First-principles data

SrAlGe in P-6m2; SevenNet-l3i5 (machine-learned potential); volume per atom 25.8 A^3/atom
cuprite Cu₂O, (111)-oriented surface, 4.9 Å thick film; PBEsol; mean nearest-neighbor separation 1.823 Å; slab thickness d between the centres of the outermost atoms 3.930 Å; shortest interatomic distance 1.803 Å
Al3P2As in Imm2, (010) surface, 11.8 Å film; HSE06@PBE; calculated band gap 1.76 eV
GaAl₂As₃ in I4̄m2, (100)-oriented surface, 8.0 Å thick film; r²SCAN (remark: doubtful: it includes the strain energy of another functional's geometry); surface energy 0.81 J/m²
ordered Ge₁.₅Si₁.₅N₄ in C2, Al_Si (site 2 of 2), 1 in every 6 substituted; LDA (remark: doubtful: it includes the strain energy of another functional's geometry); ΔE_sub 0.98 eV
Ga2Al5 in R-3m, Pb substituting for Al (site 2 of 3), 5% Pb; PBE; density of states within about 0.4 eV of the Fermi energy 0.396 states/eV per atom
cubic Ag₂O, (111)-oriented surface, 8.1 Å thick film; PBE+D4; ionization potential 5.12 eV
ordered Zr₀.₂₅Ti₀.₇₅N in Pm3̄m, vanadium dopant on a Zr site, 1 in every 4 substituted; r²SCAN; unit-cell parameter a 4.313 Å; ⟨d⟩ from the doped site to its 6 NNs 2.100 Å; change in cell volume per atom -2.452 %
SrTi₂B₂O₇ in R32; revTPSS (remark: doubtful: it includes the strain energy of another functional's geometry); heat of formation -2.59 eV atom⁻¹
LiCl in R3̄m, Cd_Li, +1% (111) epitaxial strain, dopant fraction 1/16; PBEsol; ΔE_sub 4.02 eV
BaFe2PAs in I4mm, Sr substituting for Ba, 1 in 5; r²SCAN; density of states within about 0.4 eV of the Fermi energy 0.637 states/eV per atom
Fe₂SeO₆ in P4₂/mnm; PBEsol (remark: not the ground state); heat of formation -1.05 eV atom⁻¹